Calculated properties

HSE06 gives K2RbOCl (space group P4/mbm, no. 127) a cell parameter a of 7.162 Å, a unit-cell parameter c of 5.556 Å, a calculated density of 2.507 g cm⁻³, a ⟨d_NN⟩ of 2.795 Å and a Rb–neighbour distance averaged over the 2 closest atoms of 2.778 Å. r²SCAN predicts that Mo3Nb (space group Fm-3m, no. 225) has a cell parameter a of 6.368 Å, a calculated density of 9.795 g cm⁻³, a ⟨d_NN⟩ of 2.757 Å and a shortest nearest-neighbor distance of 2.757 Å. r²SCAN gives MgHf4Se8 (space group R-3m) a cell parameter a of 7.444 Å and a unit-cell parameter c of 19.55 Å. HSE06 predicts that S substituting for O in Li6CoO4 (space group P42/nmc) (1 in 16) has a cell parameter a of 6.593 Å, a unit-cell parameter c of 4.685 Å, an average of the 7 shortest interatomic distances from the doping site of 2.270 Å and a lattice volume change on a per-atom basis of 4.538 %.